Formula & Symmetry & experiment & Method & Result \\
\hline
BN & Imm2 & BN (cubic, F-43m): shear modulus 409 GPa; BN (hexagonal, P63/mmc): Young's modulus 84 GPa (ceramic, hot-pressed, parallel direction) & r2SCAN & shear elastic modulus 96 GPa; modulus of elasticity in tension 242 GPa \\
tetragonal Mn-Fe-Ni compound MnFeNi$_{6}$ & I4/mmm, No. 139 & - & r2SCAN & cell volume per atom 11.0 A^3/atom \\